First-principles data

When hexagonal ordered Mg₀.₅Hg₀.₅Se (space group P6₃mc) is calculated with PET-MAD-S 1.6 (machine-learned potential), the E_form is -0.9 eV atom⁻¹.
When tetragonal Fe₂ScBaO₅ (space group P4/nmm) is calculated with PBE+U, the E_form is -2.5 eV atom⁻¹.
We ran SCAN on hexagonal WP (space group P6̄m2) and found that its E_form is -0.3 eV atom⁻¹.
When cubic ordered K₀.₂₅Li₁.₇₅O (space group P4̄3m) is calculated with MACE-MPA-0 (machine-learned potential), the E_form is -1.6 eV atom⁻¹.
When trigonal ordered MgS₀.₅Se₀.₅ (space group P3m1) is calculated with LDA, the E_form is -1.3 eV atom⁻¹.
We ran MACE-MPA-0 (machine-learned potential) on trigonal ordered Zr₀.₅Ti₀.₅Se₂ (space group P3̄m1) (remark: doubtful: it includes the strain energy of another functional's geometry) and found that its E_form is -1.2 eV atom⁻¹.
We ran PET-MAD-S 1.6 (machine-learned potential) on orthorhombic SnZnPAs (space group I2₁2₁2₁) and found that its E_form is -0.3 eV atom⁻¹.
We ran PBE on InGaSeTe (space group C2) and found that its E_form is -0.3 eV atom⁻¹.
When L12 PtFe₃ is calculated with PBEsol, the E_form is 0.0 eV atom⁻¹.
When trigonal SnO₂ (space group P3₂21) is calculated with r2SCAN (remark: doubtful: it includes the strain energy of another functional's geometry), the E_form is -1.4 eV atom⁻¹. In experiments on SnO2 (tetragonal, P42/mnm), the formation enthalpy is -580.7 kJ/mol (298 K).
When rhombohedral ordered ZnSn₀.₅Si₀.₅O₃ (space group R3) is calculated with PBEsol (remark: doubtful: it includes the strain energy of another functional's geometry), the E_form is -1.9 eV atom⁻¹.
We ran PBEsol on orthorhombic TaScO₄ (space group Cmc2₁) (remark: doubtful: it includes the strain energy of another functional's geometry) and found that its E_form is -3.2 eV atom⁻¹.
When orthorhombic GaCoHo (space group Pnma) is calculated with PBE, the E_form is -0.5 eV atom⁻¹.
When orthorhombic CrRhCaO₄ (space group P2₁2₁2₁) is calculated with PBE+U, the E_form is -2.0 eV atom⁻¹.
We ran PBE on hexagonal Ag₆CSe (space group P6̄m2) (remark: doubtful: it includes the strain energy of another functional's geometry) and found that its E_form is 0.7 eV atom⁻¹.
We ran r2SCAN on a free-standing 2D crystal of SnHf₃S₈ (remark: doubtful: it includes the strain energy of another functional's geometry) and found that its E_form is -1.4 eV atom⁻¹.
When trigonal SrCs₂SiO₄ (space group P3̄m1) is calculated with PBEsol, the E_form is -1.5 eV atom⁻¹.
When tetragonal Ru₂CrTiN₂ (space group P4mm) is calculated with WC (remark: doubtful: it includes the strain energy of another functional's geometry), the E_form is 0.0 eV atom⁻¹.
We ran LAK on tetragonal Hf₂TiC₂N (space group I4mm) (remark: doubtful: it includes the strain energy of another functional's geometry) and found that its E_form is -1.3 eV atom⁻¹.
We ran r2SCAN on Co3Ni3Sn4S4 (space group Cm) (remark: doubtful: it includes the strain energy of another functional's geometry) and found that its E_form is -0.3 eV atom⁻¹.
When WNbMo2 (space group Imm2) is calculated with RPBE, the E_form is -0.1 eV atom⁻¹.
When tetragonal ordered Hg₀.₅Zn₀.₅Te (space group P4̄m2) is calculated with LDA, the E_form is -0.3 eV atom⁻¹.
We ran PBEsol on hexagonal Sn₃CuAu₂ (space group P6₃/mmc) and found that its E_form is -0.2 eV atom⁻¹.
When trigonal ScLaO₃ (space group P3m1) is calculated with RPBE (remark: doubtful: it includes the strain energy of another functional's geometry), the E_form is -3.1 eV atom⁻¹.
We ran LAK on trigonal Zr₂HfPb₃O₉ (space group P3m1) and found that its E_form is -2.9 eV atom⁻¹.
When tetragonal ordered LiTa₀.₅Nb₀.₅O₃ (space group P4/mmm) is calculated with PBE, the E_form is -2.5 eV atom⁻¹.
We ran PBEsol+D3(BJ) on 4H-GaN (space group P63mc) (started as P63mc) (remark: doubtful: it includes the strain energy of another functional's geometry) and found that its E_form is -0.3 eV atom⁻¹.
We ran AM05 on 2H-AlN and found that its E_form is -1.5 eV atom⁻¹. Experimentally, it has a formation enthalpy of -318.6 kJ/mol (hexagonal).
We ran PET-OMat-S (machine-learned potential) on tetragonal ZrS₂ (space group I4₁/amd) (remark: doubtful: it includes the strain energy of another functional's geometry) and found that its E_form is -1.4 eV atom⁻¹. As measured, ZrS2 (hexagonal, P-3m1) has a formation enthalpy of -577.4 kJ/mol (298 K).
We ran rSCAN on SnGeS2 (space group Cm) (remark: doubtful: it relaxed to a cell whose proportions differ from the given one's by over 8%) and found that its E_form is -0.3 eV atom⁻¹.
When ZrGe3O8 (space group Cm) is calculated with SevenNet-l3i5 (machine-learned potential), the E_form is -1.9 eV atom⁻¹.
When InB2Sb3 (space group Fmm2) is calculated with r²SCAN+rVV10, the E_form is 0.7 eV atom⁻¹.